Simulation summary

| Compound | Space group | Case | Theory | DOS within ~0.4 eV of EF [states/eV per atom] |
|---|---|---|---|---|
| tetragonal Cu2BaAs2 | I4/mmm | Ni atom occupying a Cu lattice site, 1 in 10 | PBEsol | 0.452 |